gas-phase reaction BMe2(SiCl3) → BMe2 + SiCl3 / ωB97M-V//PBE0-D3(BJ) (remark: not checked against measurements) / DH_298 (bond dissociation enthalpy): 380.0 kJ/mol / ΔGr at 298 K and 1 bar: 330 kJ/mol / ΔGr at 500 K and 1 bar: 294 kJ/mol / ΔGr at 700 K and 1 bar: 258 kJ/mol
C diffusion from below toward the Si-terminated (111) facet of C54 TiSi2, axes a < b < c, 1.5 C atoms/nm², from its most stable site up to 2.15 Å deep to that on the surface / RPBE on rescaled rev-vdW-DF2 geometries (remark: not checked against measurements; the clean surface is partly reconstructed; a host atom moved far off its site) / overall energy barrier without zero-point correction: 0.60 eV
amorphous SiCN:H with a hydrogen content of 21 at.% (simulation cell Si46N32C26H28), reaction Si-C + HF → Si-F + H-C of one molecule with one Si-C bond, r(Si–C) = 2.03 Å, one bond selected for low ETS, attacked Si CN = 2 (N) + 2 (C), leaving C CN = 4 (Si), θ(Si–C–Si) = 112°/121°/131° to this bond / PBE0-D3(BJ) on r2SCAN+rVV10 geometries (remark: not checked against measurements; the glass is a bond-switching model; this glass's gap and easiest reactions may be those of defects) / reactant complex energy with respect to the isolated molecule and the empty glass: -0.03 eV
isolated B⁰–Kr⁰ atom pair, energies in the center-of-mass system, collision at zero impact parameter, lowest state found / scalar-relativistic r2SCAN (remark: not checked against measurements) / minimum internuclear distance at a collision energy of 1 eV: 2.006 angstrom / minimum internuclear distance at a collision energy of 3 eV: 1.678 angstrom / minimum internuclear distance at a collision energy of 10 eV: 1.355 angstrom / minimum internuclear distance at a collision energy of 30 eV: 1.093 angstrom / minimum internuclear distance at a collision energy of 100 eV: 0.810 angstrom / minimum internuclear distance at a collision energy of 300 eV: 0.564 angstrom
interstitial F at the Al3Sc(111)/Ru(0001) coincidence interface, one solute per 0.87 nm² of interface, lattice-matched at 3:13 surface cells with a 16.1° twist, mismatch strain of 2.7% and 2.7% taken up by Ru / r2SCAN (remark: not checked against measurements; an idealized interface, with no sites tried inside the Ru) / lowest segregation energy relative to an interstitial site in bulk Al3Sc (negative = favored): -0.88 eV
alpha-quartz silicon(IV) oxide [P3_221, no. 154], Pt at an interstitial site, charge -1, spin 1/2, about C1 symmetry, nucleus: Si with 4 O at 1.66 to 1.86 Å and 1 Pt at 2.20 Å, 2.2 Å from the atom with the most spin / r2SCAN on HSE06 geometries (remark: this charge is never the stable one; the isotropic part lacks core polarization) / isotropic HFCC of ²⁹Si: -77.1 MHz / ²⁹Si anisotropic hyperfine parameter b (with A∥ = a + 2b): -5.72 MHz
polycrystalline bcc W interconnect line with a 0.5 nm nonconducting liner, trench twice as deep as wide, 295 K, diffuse (p = 0) walls, grain length equal to conductor width / PBEsol + a Boltzmann-Landauer line model (remark: not checked against measurements; some of the line model's inputs missed their lab checks) / R/L at 8 nm trench width: 3040 Ω/μm / R/L at 10 nm trench width: 1530 Ω/μm / R/L at 15 nm trench width: 462 Ω/μm / R/L at 20 nm trench width: 205 Ω/μm / R/L at 50 nm trench width: 18.4 Ω/μm
boron nitride [F-43m, no. 216], O-on-N substitution, +1 charge state, 1 × 10²⁰ defects per cm³, excluding phonon scattering by free carriers / r2SCAN + T-matrix and Boltzmann transport (remark: this method missed its lab check on dopants that give free carriers; the defect's scattering is probably a little low) / average phonon-defect scattering rate at 3 THz due to force-constant changes only: 0.018 ns⁻¹ / average phonon-defect scattering rate at 4 THz due to force-constant changes only: 0.060 ns⁻¹ / average phonon-defect scattering rate at 6 THz due to force-constant changes only: 0.35 ns⁻¹ / average phonon-defect scattering rate at 8 THz due to force-constant changes only: 1.3 ns⁻¹ / average phonon-defect scattering rate at 12 THz due to force-constant changes only: 11 ns⁻¹ / average phonon-defect scattering rate at 16 THz due to force-constant changes only: 60 ns⁻¹
O vacancy in amorphous In–Ga–Zn–O with a cation ratio In:Ga:Zn of 3:1:2, S2 (168-atom structural model) / r2SCAN + transition-state theory (remark: a learned potential made the glass; not checked against measurements) / lg(D / cm² s⁻¹) at 100 °C, Fermi level at EC, with trapping at charge 0: -22.6 / lg(D / cm² s⁻¹) at 200 °C, Fermi level at EC, with trapping at charge 0: -18.3 / lg(D / cm² s⁻¹) at 300 °C, Fermi level at EC, with trapping at charge 0: -15.4 / lg(D / cm² s⁻¹) at 400 °C, Fermi level at EC, with trapping at charge 0: -13.4
shorted ferroelectric capacitor with P4mm BaTiO3(001) meeting the terminal Co plane of CoAl(001) at both interfaces, film: 17 cation layers, termination: BaO, electrodes: CoAl (CsCl prototype) strained to the film, model: abrupt single-domain / HSE06 band edges on the r2SCAN+rVV10 line-up (remark: this method missed its lab check; sensitive to spin; carriers spilled into the film in r2SCAN+rVV10, so barriers and fields reflect a pinned band edge, not the interface) / conduction-band offset from the electrode Fermi level (P away from the interface): 0.94 eV / Φn (P pointing toward the interface): 0.18 eV / Schottky barrier for holes ΦBp (P away from the contact): 2.38 eV / hole SBH at the interface on the head side of the polarization vector: 3.14 eV
a-InGaZnO4, O atom (bonded to 3 In; 3.15 Å from the defect) at interstitial H (charge -1; as H on metal; nearest metals Zn at 1.7 Å, Zn at 1.7 Å, Ga at 2.2 Å, In at 2.8 Å and In at 3.0 Å) / r2SCAN (remark: not checked against measurements; a learned potential made the glass; usually not the lowest form at this charge; without the cell's charged background, about 0.2 eV higher per unit of positive charge; with the core hole its sign may differ) / O 1s BE shift (initial state only) vs. mean O BE of the defect-free film: -0.36 eV / initial-state oxygen 1s core-electron binding energy minus that of the same atom without the defect: -0.13 eV
fcc copper, substitutional Fe / r2SCAN (remark: the same calculation in PBEsol missed its lab check) / diagonal component of the isotropic elastic dipole tensor, P11 = P22 = P33 (positive for lattice expansion): 1.3 eV
clean AlN(10-10) surface, C atom (bonded to 3 H and N; C-N 1.50 Å; one of 4 alike) of intact adsorbed SiH(NMe2)3, adsorbate coverage of 1.08 per nm² / HSE06 ΔSCF on r2SCAN+rVV10 geometries (remark: its lab check passed, but had no case like this; at best metastable, as a reacted form is lower) / binding energy Eb of the carbon 1s level with respect to the vacuum level of the surface without adsorbates (calibrated to one measured line): 291.45 eV
gaseous TaBr4, name: tantalum tetrabromide / ωB97M-V//ωB97X-D3(BJ) / contribution of tantalum 5d atomic orbitals to the molecular orbital holding the excess electron in the relaxed anion: 70 % / contribution of bromine 4p atomic orbitals to the molecular orbital holding the excess electron in the relaxed anion: 24 % / fraction of the relaxed anion's excess-electron orbital outside the occupied free-atom shells: 6 % / root-mean-square orbital radius r_rms of the excess electron (relaxed anion): 1.8 angstrom
bare, unpassivated (101) surface of the anatase polymorph of TiO2, N atom (in C6H18HfN3; bonded to 2 C and Hf, and to Ti of the surface; one of 2 alike) of the adsorbed product of the step Hf(NMe2)4 → Hf(NMe2)3* + NMe2*, adsorbate coverage of 0.86 per nm² / r2SCAN ΔSCF on r2SCAN+rVV10 geometries (remark: not checked against measurements; the product may have lower forms) / ΔEB(N 1s) vs. N bonded to 2 C and 1 Hf in Hf(NMe2)4(g): 0.50 eV / initial-state N 1s CLS vs N bonded to 2 C and Hf in Hf(NMe2)4(g): 1.93 eV / N 1s final-state shift referenced to N bonded to 2 C and Hf in gaseous TDMAHf: -1.43 eV
gaseous BrF4, name: bromine tetrafluoride / ωB97M-V without VV10//ωB97X-D3(BJ) / magnitude of the dipole moment: 1.10 D